First-principles data

Within TASK on r²SCAN+rVV10 geometries, the short-circuited TaN(111)/Pca2_1-Hf₀.₅Zr₀.₅O₂(001)/TaN(111) heterostructure with each electrode terminated by its Ta plane (8-cation-layer single-domain film, chemically ordered alloy, rock-salt TaN electrodes strained to match it, abrupt interfaces, polarization relative to cubic fluorite, O-enriched top interface (1/2 atom added per outermost cation), polarized toward the top electrode) (remark: the same calculation in HSE06 missed its lab check; an electrode reconstructed) is found to have an electron barrier height for polarization directed away from the interface of 1.27 eV, a Φn (P pointing toward the interface) of 1.36 eV, a hole barrier height for polarization directed away from the interface of 4.08 eV and a hole SBH at the interface on the head side of the polarization vector of 4.00 eV.
The band of the rock of SiH3 bonded to Si (2 modes per cell) at the reacting site after the step Si2H6(g) → Si2H5* + H* (at the two atoms of one dimer (bare Si and bare Si)) on bare Si₀.₅Ge₀.₅(001)-2×1 (simulation cell of 2.5 nm²) was studied in r²SCAN+rVV10 (remark: not checked against measurements; the product may have lower forms), where its infrared intensity per cell for polarization perpendicular to the surface equals 7.5 km/mol.
Within HSE06, interstitial N in OZn (charge 0, spin 1/2, about Cs symmetry, nucleus: O with 4 Zn at 1.95 to 1.99 Å, 3.75 Å from the atom with the most spin, mean of 2 alike) is found to have a ¹⁷O principal hyperfine coupling constant (smallest in magnitude) of -2.40 MHz, an oxygen-17 hyperfine interaction tensor eigenvalue with the middle absolute value of -2.46 MHz, a ¹⁷O HFC principal value Aii (greatest in magnitude) of -5.47 MHz and a core-polarization contribution to the ¹⁷O isotropic hyperfine coupling constant of 0.64 MHz.
Within PBEsol, cleavage along a (100) plane doped with As at Fe sites in Fe [Im3̄m] (As coverage 3.22 atoms nm⁻² or 1 per 4 primitive 1×1 cells, no net cell charge, cleavage through a 1.39 Å interlayer gap) is found to have a decohesion stress at 0.25 Å opening without atomic relaxation of 25.3 GPa, a decohesion stress at 0.45 Å opening without atomic relaxation of 33.6 GPa, a decohesion stress at 0.59 Å opening without atomic relaxation of 35.2 GPa, a decohesion stress at 0.65 Å opening without atomic relaxation of 34.9 GPa, a decohesion stress at 0.9 Å opening without atomic relaxation of 30.6 GPa and a decohesion stress at 1.4 Å opening without atomic relaxation of 17.7 GPa.
Within HSE06, a La atom occupying a Si lattice site in 4H-CSi (4H, Si(k) site, neutral charge state, 1 unpaired electron) (remark: from a small supercell, whose images affect the defect strongly; the force constants are rough) is found to have an on-site IFC of La (softest axis) of 15.9 eV/Å², an on-site force constant of La along the intermediate principal axis of 16.8 eV/Å² and a largest eigenvalue of the on-site force-constant matrix of La of 20.3 eV/Å².
A Zn atom (bonded to 5 O; 3.37 Å from the defect) at interstitial H (charge -1; as H on metal; nearest metals Zn at 1.6 Å, Zn at 1.7 Å, Zn at 2.0 Å, Zn at 2.6 Å and Zn at 3.4 Å) in amorphous indium zinc oxide with an atomic In:Zn ratio of 1:3 was studied in r2SCAN (remark: such values missed their lab check; a learned potential made the glass; usually not the lowest form at this charge), where its ⁶⁷Zn quadrupole coupling C_Q (eQV_zz/h) equals 15.8 MHz and its asymmetry ηQ of the quadrupole coupling tensor equals 0.06.
Within PBEsol, Ru substituting for Ti at an ⟨a⟩-type edge dislocation on the prismatic plane in Ti [P6₃/mmc] (dislocation with 1/3⟨11-20⟩ Burgers vector on the (11̄00) slip plane, line sense along [0001], supercell length 9.2 Å per defect along the line) is found to have a nearest-neighbor distance of Ru in the bulk of 2.54 Å and a q_Löwdin(Ru), bulk of -0.12 e.
inward B diffusion at W(110) (B coverage 1.8 atoms/nm², from the most stable surface site to the most stable subsurface site up to 2.15 Å deep) was studied in BEEF-vdW + harmonic transition-state theory on rescaled rev-vdW-DF2 geometries and vibrations (remark: not checked against measurements; a lower route may have been missed), where its log₁₀(k/s⁻¹) at 200 °C equals -15.4, its log₁₀(k/s⁻¹) at 300 °C equals -10.5 and its log₁₀(k/s⁻¹) at 400 °C equals -7.0.
polar orthorhombic (Pca21) Hf0.5Zr0.5O2 with Sr on 3.12% of the cation sites and W on 3.12% of the cation sites (stress-free, one quasi-random Hf15Zr15SrWO64 cell, uniform polarization reversal through the tetragonal structure) was studied in HSE06 on r²SCAN+rVV10 geometries, where its calculated bandgap (at the transition state) equals 4.4 eV.
Within ωB97M-V//ωB97X-D3(BJ), the gas-phase ion-pair formation e⁻ + Al(OH)(Me-amd)2 → Al(OH)(Me-amd)⁺ + Me-amd⁻ + e⁻ (Me-amd: N,N'-dimethylacetamidinato) (remark: not checked against measurements) is found to have an Eth (thermochemical, 0 K) of 8.18 eV.
C2 adsorbed on Ru(10-15) precovered with 8.9 O per nm² (1.35 nm² cell) was studied in rev-vdW-DF2 (remark: the layer rearranges into a higher form than its reference, and a lower one may exist; the search may have missed a lower arrangement of the layer), where its net Bader charge of the adsorbate equals -0.83 e, its Δφ on adsorption equals 0.32 eV and its upper end of the adsorbate's harmonic vibrational spectrum equals 1339 1/cm.
Within PBEsol on r²SCAN+rVV10 geometries, an anatase cell of 16 TiO₂ units with 2 Y and 1 W occupying Ti positions (minimum-energy configuration among those examined, symmetry P1, at zero applied stress, ideal anatase axes ordered a ≤ b) (remark: not checked against measurements) is found to have an average Born effective charge of Ti along the a axis of 6.30 e, a mean Born effective charge Z*bb of Ti of 6.12 e, an avg. Ti Born effective charge (BEC, cc component) of 5.26 e, an average Born effective charge of W along the a axis of 8.47 e, a mean Born effective charge Z*bb of W of 6.81 e and an avg. W Born effective charge (BEC, cc component) of 7.48 e.